First-principles data

a-In-Zn-O (cation ratio In:Zn = 5:1), O atom (neighbours Zn at 1.86 Å (which has 3 O), In at 2.07 Å (5 O), In at 2.13 Å (5 O); 2.74 Å from the defect) at interstitial H (charge 0; as H on metal; nearest metals Zn at 1.8 Å, In at 2.2 Å, In at 2.8 Å, In at 3.0 Å and Zn at 3.1 Å) by r²SCAN (remark: a learned potential made the glass; the structure isn't a minimum in HSE06; this form is never the stable one in HSE06) → contact hyperfine parameter for O-17 -8.2 MHz, ¹⁷O hyperfine principal value (smallest in magnitude) 0.8 MHz, intermediate-magnitude principal value of the ¹⁷O hyperfine tensor 1.2 MHz, principal ¹⁷O HFCC (largest in magnitude) -26.7 MHz
amorphous InGaZnO₄ with a low mass density of 4.75 g cm⁻³, O atom (neighbours Ga at 1.84 Å (which has 3 O), Ga at 1.88 Å (4 O), Zn at 2.17 Å (5 O); 2.23 Å from the defect) at an O vacancy with one H 3.6 Å away (charge 0; as H on metal; the missing O was bonded to 1 In, 2 Ga and 1 Zn; the metals nearest to the vacant site are Ga at 1.8 Å, Zn at 2.7 Å, Ga at 3.0 Å, Ga at 3.4 Å and Ga at 3.7 Å) by r²SCAN (remark: not checked against measurements; a learned potential made the glass; this form is never the stable one in HSE06) → contact hyperfine parameter for O-17 -94.0 MHz, ¹⁷O hyperfine principal value (smallest in magnitude) -76.0 MHz, intermediate-magnitude principal value of the ¹⁷O hyperfine tensor -77.0 MHz, principal ¹⁷O HFCC (largest in magnitude) -129 MHz